DFT results

When CH<sub>3</sub>CH<sub>2</sub>I(ads) → C<sub>2</sub>H<sub>5</sub>(ads) + I(ads) on Ir(111) at a CO precoverage of 7.8 nm⁻² (1.03 nm² cell) is calculated with harmonic transition-state theory on RPBE//rev-vdW-DF2 (remark: the layer rearranges into a higher form than its reference, and a lower one may exist; the barrier may be too high, as the path starts above the reactants' lowest state; further bonds break past the saddle; the reactant is unbound in this method, so this means little), the log10 of the forward rate coefficient in s⁻¹ at 200 °C is -1.5, the log10 of the forward rate coefficient in s⁻¹ at 300 °C is 0.9 and the log10 of the forward rate coefficient in s⁻¹ at 400 °C is 2.6.
When the reaction CH3CH2OH* → CH2CH2OH* + H* on Rh(111) precovered with 9.9 F per nm² (1.01 nm² cell) is calculated with harmonic transition-state theory on r2SCAN+rVV10//rev-vdW-DF2 (remark: the same calculation in rev-vdW-DF2 missed its lab check on clean surfaces' barriers; the slab's lower magnetic state isn't used), the log10 of the forward rate coefficient in s⁻¹ at 200 °C is 5.6, the log10 of the forward rate coefficient in s⁻¹ at 300 °C is 6.7, the log10 of the forward rate coefficient in s⁻¹ at 400 °C is 7.5 and the log10 k<sub>b</sub> (s⁻¹ per site, unit coverages) at 300 °C is 10.7.
When the reaction Ru(acac)2(CO)2* + O* → Ru(CH3C(O)CHC(CH2)O)(acac)(CO)2* + OH* on Ru(10-11) (acac: acetylacetonate) is calculated with harmonic transition-state theory on optB88-vdW//rev-vdW-DF2 (remark: the same calculation in rev-vdW-DF2 missed its lab check on barriers), the log10 of the forward rate constant in s⁻¹ at 200 °C, per site at unit coverages is 1.7, the log10 of the forward rate constant in s⁻¹ at 300 °C, per site at unit coverages is 3.7, the log10 of the forward rate constant in s⁻¹ at 400 °C, per site at unit coverages is 5.1 and the log10 k<sub>b</sub> (s⁻¹ per site, unit coverages) at 300 °C is 0.3.